{"compound": "GaInAsN", "space_group": "Pmc2_1, #26", "method": "revPBE", "remark": "doubtful: it includes the strain energy of another functional's geometry", "enthalpy of formation [eV atom⁻¹]": -0.09}
{"compound": "SbVSe4", "space_group": "P2/m, #10", "system": "two-dimensional structure, 1L", "method": "DFT-LDA", "remark": "doubtful: the cell's symmetry or starting geometry may have kept it from a lower structure", "net magnetic moment μ [μB/atom]": 0.03}